Simulation summary

r²SCAN+rVV10 predicts that LuTeCl in P3m1 has a magnetic moment of 0.0 μB per atom.
r²SCAN+U+rVV10 gives double perovskite WCrCa2O6 a magnetic moment of 0.0 μB per atom.
r²SCAN+rVV10 predicts that LuNaO2 in R-3m has a magnetic moment of 0.0 μB per atom.
r²SCAN+U+rVV10 predicts that RuMnBr6 in R-3 (remark: the magnetic order is undecided) has a magnetic moment of 0.4 μB per atom.
r²SCAN+rVV10 gives InBa2S3Br in Ama2 a magnetic moment of 0.0 μB per atom.
HSE06+D3 gives K2PdCl4 (potassium tetrachloropalladate) in P4/mmm a magnetic moment of 0.0 μB per atom.
DFT (r2SCAN) predicts that Tm(SeO3)Br in P21/m (remark: 4f moments left out) has a magnetic moment of 0.0 μB per atom.
r²SCAN+rVV10 gives K4CsCl5 in Pmmn a magnetic moment of 0.0 μB per atom.
DFT (r2SCAN) gives Pd2KH2 in C2/m a magnetic moment of 0.0 μB per atom.
DFT (r2SCAN) predicts that VCrF4 in C2/m has a magnetic moment of 0.0 μB per atom.
r²SCAN+rVV10 predicts that Ba2Mn3P2O2 in I4/mmm has a magnetic moment of 0.0 μB per atom.
DFT (r2SCAN) gives Ba2PdPt2B2 in C2/m a magnetic moment of 0.0 μB per atom.
DFT (r2SCAN) predicts that Tm2O3 (thulium(III) oxide) in Pmn21 (remark: 4f moments left out) has a magnetic moment of 0.0 μB per atom.
r²SCAN+D4 gives Sb2OS2 (antimony oxysulfide) in Pnma a magnetic moment of 0.0 μB per atom.
DFT (r2SCAN) predicts that Fe3LiK2Se4 in P2 has a magnetic moment of 0.0 μB per atom.
DFT (r2SCAN) gives LaRh4Ge in P-6m2 a magnetic moment of 0.0 μB per atom.